Simulation summary

Ge2HfTi2 [#127], neutral carbon in an interstitial position (C_i), 30-atom cell, chemical potentials of the pure elements by mBEEF (remark: doubtful: it includes the strain energy of another functional's geometry) → energy of formation -0.02 eV
O6Rh2Sr [#162] by DFT-LDA (remark: doubtful: it includes the strain energy of another functional's geometry) → formation energy per atom -1.63 eV atom⁻¹